| formula | space group | system | method | remark | result |
|---|---|---|---|---|---|
| amorphous form of In2O3 | - | O atom (of a hydroxyl; neighbours In at 2.18 Å (which has 6 O), In at 2.23 Å (5 O), In at 2.36 Å (6 O); H at 0.984 Å; 0.98 Å from the defect) at interstitial H (charge +1; as a hydroxyl; nearest metals In at 2.5 Å, In at 2.6 Å, In at 2.9 Å, In at 3.1 Å and In at 3.3 Å) | r²SCAN | such values missed their lab check; a learned potential made the glass; the structure isn't a minimum in HSE06 | ¹⁷O quadrupolar coupling constant C_Q -5.85 MHz; quadrupolar asymmetry parameter η_Q 0.75 |
| Mo(110)/a-SiO2/Mo(110) stack with 1.8 extra O atoms per nm² | - | Si atom (bonded to 3 O at 1.66 to 1.67 Å and 1 Mo at 2.62 Å; 2.1 Å into the amorphous SiO2 from the electrode's outer plane) in a stack | r2SCAN ΔSCF | atoms' shifts narrowly missed their lab check; one small model of the interface; the stack has a lower, rebuilt form; the oxide's binding energies are probably too high | Si 2p BE (vs. E_F, calibrated to one measured line) 101.57 eV |
| solid Pd(C12H28NP2Te2)2 (C12H28NP2Te2 has SMILES CC(C)P(=[Te])(N=P([Te-])(C(C)C)C(C)C)C(C)C) | - | molecular crystal, SG P-1, 1 f.u./primitive cell | rev-vdW-DF2 | this method missed its lab check on differences between like compounds; this functional's sublimation energies depend on the pseudopotentials | electronic sublimation energy (no vibrational corrections) 227.0 kJ mol⁻¹; enthalpy of sublimation at 298 K, estimated as the static sublimation energy minus 2RT 222.1 kJ mol⁻¹; E(unrelaxed isolated molecule) − E(crystal per molecule) 236.1 kJ mol⁻¹; energy change on relaxing an isolated molecule from its crystal geometry -9.0 kJ mol⁻¹ |
| Ca1 Ir3 Si7 | R-3c, no. 167 | r2SCAN-relaxed structure | PBEsol + Boltzmann transport with a constant mean free path | the same calculation in r2SCAN missed its lab check | ordinary R_H at 295 K (H ∥ a, low-field limit, negative if electron-like) 2.62 ×10⁻¹⁰ m³/C; low-field ordinary R_H (295 K, H ∥ c) 7.37 ×10⁻¹⁰ m³/C; ordinary R_H at 295 K (low-field limit, directional average, negative if electron-like) 4.21 ×10⁻¹⁰ m³/C |